DFT results

Crystal & Theory & Si 2p core-level shift of the right atom [eV] \\
\hline
H3CO–Si(O)(O)–Si(CH2)–F dimers at −1% strain & Quantum ESPRESSO (PBE, equivalent core) & 1.14 \\
F–Si–NH–Si–Cl dimers at +1% strain & Quantum ESPRESSO (PBE, equivalent core) & 1.35 \\
surface of NC–Si–Si(NH)–CH$_{3}$ dimers at a strain of −2% & VASP (PBE, half hole) & 0.57 \\
Si(O)–Si dimer capped with H$_{2}$N– on the left and –H on the right & VASP (PBE, initial state) & -0.10 \\
dimer-reconstructed H$_{3}$C–Si(O)(O)–O–Si–SH surface (strain: −1.5%) & VASP (PBE, initial state) & 0.82 \\
surface of F–Si–CH$_{2}$–Si–Br dimers strained by +1% & VASP (PBE, half hole) & 0.88 \\
NC–Si–CH2–Si–NH2 dimers at −1% strain & Quantum ESPRESSO (PBE, equivalent core) & 0.71 \\
H$_{3}$C–Si–O–Si–F surface dimer under −2% strain & r²SCAN ΔSCF with a full core hole & 1.79 \\